Calculated properties

rutile SnO2 [P42/mnm], In on Sn's site next to N on O's site, charge +3, C1 symmetry, further mode above the host's phonon bands: the 2nd highest of 2, largest on an O with 1 In, 2 Sn and 1 O as neighbours | DFT (r2SCAN) | ν_harm 798 cm-1